Simulation summary

r2SCAN+rVV10 predicts that the (0001) surface of Mo2N3 (P-3m1) has a specific surface energy of 1.52 J/m2.

the learned potential PET-MAD, at its own relaxed structure and not DFT's predicts that Zr3Si4Te4 (P4mm) has an equilibrium volume predicted by a machine-learned interatomic potential of 24.99 Å³/atom, a ML-potential energy of formation for structures optimised with the same potential of -0.557 eV atom⁻¹ and a MLIP energy above competing phases (MLIP-relaxed structures) of 231 meV per atom.

DFT-PBE predicts that BaPd2 (P6/mmm) has a crystal density of 7.29 g/cm³, an energy relative to competing phases of 129 meV per atom, a cohesion energy of 3.58 eV atom⁻¹ and a total DOS at the Fermi energy of 0.19 per eV per atom.

PET-OMat, on slabs that it relaxed and DFT didn't gives delafossite AlAgO2 (#166) an average surface energy of the equilibrium crystal shape from slabs relaxed only with a machine-learning potential of 0.84 J/m2, an area fraction of the dominant facet family in the Wulff shape (slabs relaxed by MLIP only) of 83 %, a flatness of the Wulff construction from ML-relaxed slabs without DFT relaxation of 1, an equilibrium crystal shape (ECS) elongation from MLIP-only slab relaxations of 1.79 and a Wulff particle sphericity Ψ (slabs relaxed by MLFF only) of 0.82.

r2SCAN+rVV10 gives the (100) surface of LaIrGe3 (I4mm) a work function φ of 4.17 eV.

r2SCAN+rVV10 predicts that Li4Ba3As4 (Immm) has an atomic volume of 24.0 Å³/atom.

r2SCAN+rVV10 predicts that inverse perovskite PbBa3N has a crystal density of 6.27 g/cm³, an energy relative to competing phases of 57 meV per atom, a cohesion energy of 3.63 eV atom⁻¹ and a total DOS at the Fermi energy of 1.05 per eV per atom.

r2SCAN+rVV10 predicts that Tl2Zn3Se4 (thallium zinc selenide) (#115) has a crystal density of 6.86 g/cm³, an energy relative to competing phases of 39 meV per atom and a cohesion energy of 2.94 eV atom⁻¹.